First-principles data

orthorhombic YAlO₃ by r2SCAN → net magnetic moment μ 0.00 μB/atom